Computed values

At the HISS + transition-state theory with r2SCAN prefactors level, hydrogen interstitial defect in amorphous In-Ga-Mg oxide of metal composition In:Ga:Mg = 1:1:1 (154-atom supercell, sample 2) (remark: a learned potential made the glass; the activation energy is too high, to judge by measurements on In-Ga-Zn oxides) shows an activation energy of diffusion for the defect in the +1 charge state, 100–400 °C of 1.04 eV and a log₁₀(D₀ / cm² s⁻¹) for charge state +1, 100–400 °C of -2.1. At the DD-PBE0 + transition-state theory with r2SCAN prefactors level, hydrogen interstitial defect in amorphous In-Sn-Zn oxide of metal composition In:Sn:Zn = 3:1:2 (145-atom supercell, sample 3) (remark: a learned potential made the glass; the activation energy is too high, to judge by measurements on In-Ga-Zn oxides) shows an activation energy of diffusion for the defect in the +1 charge state, 100–400 °C of 1.12 eV and a log₁₀(D₀ / cm² s⁻¹) for charge state +1, 100–400 °C of -1.3.